Compound	Space group	Method	Minimum optical phonon frequency ω_min at the Γ point (imaginary modes negative) [cm⁻¹]
PbCaZrSnO6	F-43m, No. 216	MACE-MPA-0 (machine-learned potential)	-203.6